Computed values

amorphous SiO2 with 4.1 OH per nm², reaction O-H* + Hf(NMe2)4 → O-Hf(NMe2)3* + HNMe2 (Hf(NMe2)4 = tetrakis(dimethylamido)hafnium) at a full inhibitor layer of trimethoxy(propyl)silane (bound by Si(nPr)(OMe)3 + H* → SiC5H13O2* + CH4O; 2.8 per nm²), less one molecule per cell,, 1.45 nm² cell, gas at 10 Pa
functional: transition-state theory on r2SCAN+rVV10
remark: not checked against measurements; one patch of a glass that a learned potential made; the slab has a lower form; with estimated vibrations
common logarithm of k_des in s⁻¹ for the volatile product at 250 °C: 9.3
lg of the reactive collision probability at the surface at 250 °C: -1.0